{"compound": "zinc-blende gallium monoarsenide", "space_group": "F-43m", "system": "Ir_Ga, charge 0, spin 1, about Cs symmetry, nucleus: As with 4 Ga at 2.45 to 2.46 Å, 6.19 Å from the atom with the most spin, mean of 4 alike", "method": "r²SCAN on HSE06 geometries", "remark": "the ground state is unsure", "⁷⁵As nuclear quadrupole coupling constant [MHz]": 6.18, "∫(ρ↑ − ρ↓) dV over the atom's Voronoi cell [electrons]": 0.023}
{"compound": "4H-carborundum", "space_group": "P6_3mc", "system": "(As_Si + Ti_Si) complex, 4H polytype, charge 0, spin 1/2, on the hexagonal site of Si and the quasi-cubic site of Si, about Cs symmetry, nucleus: As with 4 C at 1.89 to 1.94 Å, part of the defect, 3.2 Å from the atom with the most spin", "method": "DD-PBE0 on HSE06 geometries", "⁷⁵As nuclear quadrupole coupling constant [MHz]": -33.8, "∫(ρ↑ − ρ↓) dV over the atom's Voronoi cell [electrons]": 0.029}